Simulation summary

OFR2 predicts that ZnCdS$_{2}$ in Amm2 has an average volume per atom of 19.4 Å3/atom.

DFT (PBEsol) gives NbTi$_{3}$N$_{2}$ in Imma a density of states within about 0.4 eV of the Fermi energy of 0.517 states/eV per atom.